{"formula": "TiN(100) (bare) vs. a-Si3N4 (NH2: 4.3 nm⁻², NH: 4.3 nm⁻²)", "case": "initial uptake of bis(ethylcyclopentadienyl)ruthenium after the inhibitor butylamine (100 Pa; a full layer wherever it stays), precursor gas at 10 Pa", "xc": "transition-state theory on rev-vdW-DF2//r²SCAN+rVV10 (no better than guessing on published processes)", "remark": "this method missed its lab check on sticking probabilities; first steps on ideal surfaces, not a film's selectivity; one patch of a glass that a learned potential made; the slab has a lower form; this approach missed its lab check on selectivity; uptake on Si3N4 is rough; uptake on TiN(100) is rough", "decades of uptake selectivity, TiN(100) over Si3N4, at 150 °C": -9.8, "decades of uptake selectivity, TiN(100) over Si3N4, at 250 °C": -7.8, "decades of uptake selectivity, TiN(100) over Si3N4, at 350 °C": -6.5}